{"formula": "gaseous WOCl4(OH2)", "xc": "PBE0-D3(BJ)", "dipole moment [D]": 3.59, "HOMO eigenvalue [eV]": -8.70, "calculated ε_LUMO − ε_HOMO [eV]": 4.11, "zero-point energy (ZPE) [kJ/mol]": 89.1, "molar entropy under standard conditions of pressure, 298 K [J/(mol K)]": 446, "harmonic frequency of the mode with the highest IR intensity [cm^-1]": 370}
{"formula": "isolated neutral Sr–Nb atom pair", "case": "lowest electronic state found, positive if the Nb end is positive", "xc": "scalar-relativistic r2SCAN", "electric dipole moment at an internuclear distance of 1.3 Å [D]": -0.06, "electric dipole moment at an internuclear distance of 1.4 Å [D]": -0.35, "electric dipole moment at an internuclear distance of 1.5 Å [D]": -0.62, "electric dipole moment at an internuclear distance of 1.6 Å [D]": -1.08, "electric dipole moment at an internuclear distance of 1.8 Å [D]": -2.01, "electric dipole moment at an internuclear distance of 2 Å [D]": -3.59}
{"formula": "gaseous GaC12H27O3, the monomer of Ga2(OtBu)6", "case": "from the crystal with space group P-1, 1 formula unit per primitive cell, hypothetical packing copied from the In analogue, an ordered model of a disordered crystal", "xc": "rev-vdW-DF2", "dipole moment [D]": 0.00, "lowest harmonic vibrational frequency [cm^-1]": 21}
{"formula": "an isolated pair of neutral Mn and I atoms", "case": "lowest electronic state found, positive if the I end is positive", "xc": "scalar-relativistic r2SCAN", "electric dipole moment at an internuclear distance of 2.2 Å [D]": -0.59}
{"formula": "gaseous SF3", "case": "name: sulfur trifluoride", "xc": "ωB97M-V without VV10//ωB97X-D3(BJ)", "dipole moment [D]": 0.72}
{"formula": "isolated neutral Al–Os atom pair", "case": "lowest electronic state found, positive if the Os end is positive", "xc": "scalar-relativistic r2SCAN", "electric dipole moment at an internuclear distance of 1.2 Å [D]": 1.69, "electric dipole moment at an internuclear distance of 1.3 Å [D]": 1.01, "electric dipole moment at an internuclear distance of 1.4 Å [D]": 0.18, "electric dipole moment at an internuclear distance of 1.5 Å [D]": -0.20, "electric dipole moment at an internuclear distance of 1.6 Å [D]": -0.28, "electric dipole moment at an internuclear distance of 1.8 Å [D]": 0.23}
{"formula": "gaseous PCl2(SMe)", "case": "name: dichloro(methanethiolato)phosphine", "xc": "ωB97M-V without VV10//ωB97X-D3(BJ)", "dipole moment [D]": 1.65}
{"formula": "gaseous ZrCl(OH)", "case": "name: chloro(hydroxo)zirconium", "xc": "ωB97M-V without VV10//ωB97X-D3(BJ)", "remark": "a ground state's spin is unsure", "dipole moment [D]": 2.88}
{"formula": "isolated neutral K–Fe atom pair", "case": "lowest electronic state found, positive if the Fe end is positive", "xc": "scalar-relativistic r2SCAN", "electric dipole moment at an internuclear distance of 1.1 Å [D]": 1.63, "electric dipole moment at an internuclear distance of 1.2 Å [D]": 1.11, "electric dipole moment at an internuclear distance of 1.3 Å [D]": 0.39, "electric dipole moment at an internuclear distance of 1.4 Å [D]": -0.44, "electric dipole moment at an internuclear distance of 1.5 Å [D]": -1.36, "electric dipole moment at an internuclear distance of 1.6 Å [D]": -2.40}
{"formula": "gaseous AuS", "case": "name: gold monosulfide", "xc": "ωB97M-V without VV10//ωB97X-D3(BJ)", "dipole moment [D]": 3.15}
{"formula": "gaseous SeOCl2", "case": "name: dichlorooxoselenium", "xc": "ωB97M-V without VV10//ωB97X-D3(BJ)", "dipole moment [D]": 2.39}
{"formula": "isolated neutral Ga–In atom pair", "case": "lowest electronic state found, positive if the In end is positive", "xc": "scalar-relativistic r2SCAN", "electric dipole moment at an internuclear distance of 0.7 Å [D]": -1.79, "electric dipole moment at an internuclear distance of 0.8 Å [D]": -0.94, "electric dipole moment at an internuclear distance of 0.9 Å [D]": -0.14, "electric dipole moment at an internuclear distance of 1 Å [D]": -0.23, "electric dipole moment at an internuclear distance of 1.1 Å [D]": -0.37, "electric dipole moment at an internuclear distance of 1.2 Å [D]": -0.17}
{"formula": "gaseous Ru(OMe)", "case": "name: methoxoruthenium", "xc": "ωB97M-V without VV10//ωB97X-D3(BJ)", "dipole moment [D]": 2.91}
{"formula": "gaseous MoF5", "xc": "PBE0-D3(BJ)", "dipole moment [D]": 0.72, "HOMO eigenvalue [eV]": -8.03, "calculated ε_LUMO − ε_HOMO [eV]": 3.21, "zero-point energy (ZPE) [kJ/mol]": 29.0, "molar entropy under standard conditions of pressure, 298 K [J/(mol K)]": 363, "harmonic frequency of the mode with the highest IR intensity [cm^-1]": 703}
{"formula": "gaseous cyclo[CH2CH2CH2CH2CH2CH2]", "xc": "PBE0-D3(BJ)", "electric dipole moment [D]": 0.00, "energy of the highest occupied molecular orbital (HOMO) [eV]": -8.30, "calculated HOMO–LUMO separation [eV]": 8.17, "zero-point energy (ZPE) [kJ/mol]": 447.7, "molar entropy in the standard state at 298 K [J/(mol K)]": 297}
{"formula": "gaseous CoH(CH2CHCH2)Cl(CO)2", "xc": "ωB97X-D3(BJ)", "remark": "a species has a lower, rearranged form", "dipole moment [D]": 4.88}
{"formula": "gaseous VBr4", "xc": "PBE0-D3(BJ)", "dipole moment [D]": 0.00, "HOMO eigenvalue [eV]": -7.74, "calculated ε_LUMO − ε_HOMO [eV]": 3.05, "zero-point energy (ZPE) [kJ/mol]": 10.7, "molar entropy under standard conditions of pressure, 298 K [J/(mol K)]": 400, "harmonic frequency of the mode with the highest IR intensity [cm^-1]": 378}
{"formula": "gaseous ZnCl2", "xc": "PBE0-D3(BJ)", "electric dipole moment [D]": 0.00, "energy of the highest occupied molecular orbital (HOMO) [eV]": -9.17, "calculated HOMO–LUMO separation [eV]": 7.49, "zero-point energy (ZPE) [kJ/mol]": 6.6, "molar entropy in the standard state at 298 K [J/(mol K)]": 274}
{"formula": "gaseous Pt(CH3)(cod)I", "case": "cod: 1,5-cyclooctadiene", "xc": "ωB97X-D3(BJ)", "dipole moment [D]": 6.89}
{"formula": "gaseous Ir(SiH3)Cl2", "xc": "ωB97X-D3(BJ)", "dipole moment [D]": 0.50}
{"formula": "gaseous Ru(OC6H5)(dmpd)", "case": "dmpd: 2,4-dimethylpentadienyl", "xc": "ωB97X-D3(BJ)", "dipole moment [D]": 3.59}
{"formula": "gaseous ZrHCl3", "xc": "PBE0-D3(BJ)", "dipole moment [D]": 0.15, "HOMO eigenvalue [eV]": -9.16, "calculated ε_LUMO − ε_HOMO [eV]": 6.48, "zero-point energy (ZPE) [kJ/mol]": 25.2, "molar entropy under standard conditions of pressure, 298 K [J/(mol K)]": 346, "harmonic frequency of the mode with the highest IR intensity [cm^-1]": 504}
{"formula": "gaseous PH2(OtBu)", "xc": "PBE0-D3(BJ)", "dipole moment [D]": 2.17, "HOMO eigenvalue [eV]": -7.16, "calculated ε_LUMO − ε_HOMO [eV]": 6.87, "zero-point energy (ZPE) [kJ/mol]": 377.8, "molar entropy under standard conditions of pressure, 298 K [J/(mol K)]": 364, "harmonic frequency of the mode with the highest IR intensity [cm^-1]": 975}
{"formula": "isolated neutral Cl–Tl atom pair", "case": "lowest electronic state found, positive if the Tl end is positive", "xc": "scalar-relativistic r2SCAN", "electric dipole moment at an internuclear distance of 0.3 Å [D]": 3.91, "electric dipole moment at an internuclear distance of 0.35 Å [D]": 1.22, "electric dipole moment at an internuclear distance of 0.4 Å [D]": 4.31, "electric dipole moment at an internuclear distance of 0.45 Å [D]": 3.22, "electric dipole moment at an internuclear distance of 0.5 Å [D]": -0.20, "electric dipole moment at an internuclear distance of 0.6 Å [D]": -3.15}
{"formula": "gaseous Ge(SiH3)Cl3", "xc": "PBE0-D3(BJ)", "dipole moment [D]": 3.04, "HOMO eigenvalue [eV]": -8.70, "calculated ε_LUMO − ε_HOMO [eV]": 6.96, "zero-point energy (ZPE) [kJ/mol]": 76.6, "molar entropy under standard conditions of pressure, 298 K [J/(mol K)]": 389, "harmonic frequency of the mode with the highest IR intensity [cm^-1]": 842}
{"formula": "gaseous BiH2Et", "xc": "PBE0-D3(BJ)", "dipole moment [D]": 0.99, "HOMO eigenvalue [eV]": -6.94, "calculated ε_LUMO − ε_HOMO [eV]": 6.41, "zero-point energy (ZPE) [kJ/mol]": 203.0, "molar entropy under standard conditions of pressure, 298 K [J/(mol K)]": 324, "harmonic frequency of the mode with the highest IR intensity [cm^-1]": 1811}
{"formula": "isolated neutral Te–Cs atom pair", "case": "lowest electronic state found, positive if the Cs end is positive", "xc": "scalar-relativistic r2SCAN", "electric dipole moment at an internuclear distance of 0.8 Å [D]": -0.33, "electric dipole moment at an internuclear distance of 0.9 Å [D]": 0.81, "electric dipole moment at an internuclear distance of 1 Å [D]": 1.26, "electric dipole moment at an internuclear distance of 1.1 Å [D]": 1.99, "electric dipole moment at an internuclear distance of 1.2 Å [D]": 2.56, "electric dipole moment at an internuclear distance of 1.3 Å [D]": 2.71}
{"formula": "isolated neutral F–Pb atom pair", "case": "lowest electronic state found, positive if the Pb end is positive", "xc": "scalar-relativistic r2SCAN", "electric dipole moment at an internuclear distance of 0.25 Å [D]": -0.69, "electric dipole moment at an internuclear distance of 0.3 Å [D]": -0.08, "electric dipole moment at an internuclear distance of 0.35 Å [D]": 0.24, "electric dipole moment at an internuclear distance of 0.4 Å [D]": -0.06, "electric dipole moment at an internuclear distance of 0.45 Å [D]": 0.65, "electric dipole moment at an internuclear distance of 0.5 Å [D]": 1.62}
{"formula": "gaseous CH2I", "case": "name: iodomethyl radical", "xc": "ωB97M-V without VV10//ωB97X-D3(BJ)", "dipole moment [D]": 0.70}
{"formula": "isolated neutral Mn–Os atom pair", "case": "lowest electronic state found, positive if the Os end is positive", "xc": "scalar-relativistic r2SCAN", "electric dipole moment at an internuclear distance of 0.7 Å [D]": -1.33, "electric dipole moment at an internuclear distance of 0.8 Å [D]": -1.14, "electric dipole moment at an internuclear distance of 0.9 Å [D]": -1.07, "electric dipole moment at an internuclear distance of 1 Å [D]": -0.98, "electric dipole moment at an internuclear distance of 1.1 Å [D]": -0.09, "electric dipole moment at an internuclear distance of 1.2 Å [D]": -0.16}
{"formula": "gaseous MoO2Me", "case": "name: methyldioxomolybdenum", "xc": "ωB97M-V without VV10//ωB97X-D3(BJ)", "dipole moment [D]": 3.75}
{"formula": "gaseous InCl2(NH2)", "case": "name: amidodichloroindium", "xc": "ωB97M-V without VV10//ωB97X-D3(BJ)", "dipole moment [D]": 2.75}